Computed values

Calculations on the gas-phase dissociative electron attachment e⁻ + InMe2(StBu) → InMe(StBu)⁻ + CH3 with ωB97M-V//ωB97X-D3(BJ) (remark: not checked against measurements) yield a thermodynamic threshold (T = 0 K) of 0.82 eV.
Calculations on SiH3(NMe2) adsorbed on bare In0.5Ga0.5As(110) (coverage 0.69 per nm², intact) with ωB97M-V//r2SCAN+rVV10 (remark: the same calculation in r2SCAN+rVV10 missed its lab check; the alloy is an ordered stand-in) yield an adsorption energy (negative if bound) of -1.15 eV.
Calculations on the F-for-O substitution in amorphous In-Ga oxide with 1 In to every 5 Ga (charge -1, as a fluoride ion, with two electrons trapped near it, with F bonded to Ga at 1.94 Å) with r2SCAN (remark: a learned potential made the glass; in a larger cell the conduction band may take its electrons) yield a highest defect-mode frequency in the harmonic, fixed-host approximation of 362 cm-1 and a Bader charge of that F of -0.82 e.
With r2SCAN, we obtain for an arsenic–vacancy defect pair (As_Ge–v_O) in rutile GeO₂ (P4₂/mnm) (in its lowest form at each charge) (remark: the pair may not be bound; not checked against measurements) a V_rel (q = +3, E_F = VBM) of 5.1 Å³, a relaxation volume for q = +3, E_F at the CBM of 29.8 Å³, a strain derivative of the defect formation energy, dE_f/dε, for biaxial tension in the (001) plane, q = +3, E_F at the VBM of -116 meV/% and a formation energy strain slope, uniaxial tension ∥ [100], q = +3, E_F − E_VBM = 0 of -31 meV/%.